Formula	System	Theory	Remark	Result
O-site C with added H close to the a-Al2O3/a-InGaZnO4 interface	in the amorphous InGaZnO4, 3.5 Å away from interface 2	DFT-HSE06	one site in one model; one charge is only metastable; the passivant doesn't stay bonded at the defect; includes a wider rearrangement of the stack; an unsure charge correction; this method missed its lab check	thermodynamic transition level ε(+5/+4) relative to the valence band maximum of amorphous InGaZnO4 4.27 eV
O vacancy with added S near the amorphous SiO2/amorphous InGaZnO4 interface	in the amorphous SiO2, 0.3 Å away from interface 1	TASK	one site in one model; the passivant doesn't stay bonded at the defect; includes a wider rearrangement of the stack; its depth differs with its charge; the same calculation in HSE06 missed its lab check	thermodynamic transition level ε(+4/+2) relative to the valence band maximum of amorphous InGaZnO4 0.16 eV
Ga-site W with added H close to the a-HfO2/a-InGaZnO4 interface	in the amorphous InGaZnO4, 6.1 Å away from interface 1	HISS	one site in one model; one charge is only metastable; the glass itself may hold the carrier; includes a wider rearrangement of the stack; an unsure charge correction; not checked against measurements	thermodynamic transition level ε(+4/+3) relative to the valence band maximum of amorphous InGaZnO4 3.76 eV; thermodynamic transition level ε(+4/+2) relative to the valence band maximum of amorphous InGaZnO4 3.99 eV; thermodynamic transition level ε(+3/+2) relative to the valence band maximum of amorphous InGaZnO4 4.21 eV